ordered Sn₀.₂₅Si₀.₂₅Ge₀.₅ (P-4m2, No. 115) by RPBE (remark: doubtful: it includes the strain energy of another functional's geometry) → energy relative to the composition-weighted average of SiGe and SnGe in their F-43m forms 48.20 meV/atom
ordered Sn₀.₃₇₅Si₀.₁₂₅Ge₀.₅ (P-43m, No. 215) by SevenNet-0 (machine-learned potential) → energy relative to the composition-weighted average of SiGe and SnGe in their F-43m forms 17.73 meV/atom